With r²SCAN+SOC, we obtain for a substitutional Ga impurity (Ga_Si) (site 6 of 9) in silicon in P2_1/m (1 in 36) (remark: doubtful: it includes the strain energy of another functional's geometry) a substitution energy of 0.77 eV.
Calculations on a (11-20)-oriented NiLaO6I surface in P312 (10.4 Å film) with r2SCAN yield a net moment of 0.11 μB per atom.
Calculations on a (110)-oriented Bi2SnZn surface in I-42d (9.1 Å film) with HSE06 (remark: doubtful: it includes the strain energy of another functional's geometry) yield a surface energy of 0.38 J/m².
With r2SCAN, we obtain for Tl on the In site (Tl_In) (3-fold site) in indium(I) sulfide in R-3m (1 in 16) a lattice constant a of 3.971 Å, a lattice constant c of 33.93 Å, a mean distance from the doped site to its 3 nearest neighbours of 2.969 Å and a change in volume per atom of 2.007 %.
Calculations on a (11-20)-oriented AlCoLa2O6 surface in R-3 (5.4 Å film) with EV93 yield a largest spin moment on one atom of 1.652 μB.
With LDA, we obtain for the neutral Nb vacancy (V_Nb) (site 2 of 3) in Cr3WNb4N4 in Amm2 (24-atom cell) a density of states within about 0.4 eV of the Fermi level of 0.451 states/eV per atom.
Calculations on a (100)-oriented MoCs2OCl5 surface in I4mm (7.2 Å film) with PBEsol yield a largest spin moment on one atom of 0.442 μB.
Calculations on Ag3Au2Mg4 in P-3m1 with r2SCAN yield a lattice constant a of 4.607 Å and a lattice constant c of 8.678 Å.
Calculations on Al2GaPdRh2Hf3 in Amm2 with r²SCAN+D3(BJ)-ATM+SOC (remark: doubtful: it includes the strain energy of another functional's geometry) yield an energy of formation of -0.88 eV per atom.
With PBEsol, we obtain for Ta3Hf2Si4 in P2_1/c (remark: without LO-TO splitting) a top optical phonon of 468 cm⁻¹.
With PBEsol, we obtain for Sb substituting for Te in Mg2SiTe4 in I-42m (1 in 20) a net spin moment of the cell of 1 μB and a largest spin moment on one atom of 0.281 μB.
With HSE06, we obtain for a (10-10)-oriented InMgCa surface in P-62m (20.7 Å film) a work function of 3.12 eV.